First-principles data

the metathesis reaction TiI4 + SiH(CH3)3 → TiHI3 + SiI(CH3)3 in the gas phase was studied in transition-state theory with Eckart tunneling on PBE0-D3(BJ)//ωB97X-D3(BJ) (remark: not checked against measurements), where its decadic logarithm of the reaction rate constant in cm³ per molecule per second at 100 °C in the high-pressure limit equals -25.5, its decadic logarithm of the reaction rate constant in cm³ per molecule per second at 200 °C in the high-pressure limit equals -23.2, its decadic logarithm of the reaction rate constant in cm³ per molecule per second at 300 °C in the high-pressure limit equals -21.7 and its decadic logarithm of the reaction rate constant in cm³ per molecule per second at 400 °C in the high-pressure limit equals -20.6. Within r2SCAN-D4//ωB97X-D3(BJ), the BH(NH$_2$) + H⁺ + 2e⁻ channel in the electron ionization of gas-phase BH$_2$(NH$_2$) (remark: not checked against measurements) is found to have a thermochemical threshold E$_{th}$(0 K) of 17.90 eV.